The reaction Si-H + H2S → Si-SH + H2 of one molecule with one Si-H bond in a-SiCN:H with 39 at.% H (modeled as Si36N22C28H54) (r(Si–H) = 1.49 Å, one bond selected for low E_TS, attacked Si CN = 1 (H) + 2 (N) + 1 (C), leaving H CN = 1 (Si)) was studied in r²SCAN+rVV10 (remark: the glass is a bond-switching model; other bonds change too), where its ZPE correction to the barrier measured from the separated reactants (free gas and empty glass) equals 0.00 eV.
Within r²SCAN+rVV10, the reaction B-O + H2 → B-H + H-O of one molecule with one B-O bond in B/P co-doped amorphous silica (3 B and 2 P per 14 Si, Si28B6P4O75 supercell) (attack on B in one BO3 unit, breaking a representative 1.35 Å bond to the O that bridges 1 B and 1 Si at 149°) (remark: the glass is a bond-switching model; the attacked bond doesn't fully break) is found to have a ZPE correction to the barrier measured from the separated reactants (free gas and empty glass) of 0.14 eV and a ΔE_ZPE for the reaction (starting from the free gas and the empty glass) of 0.27 eV.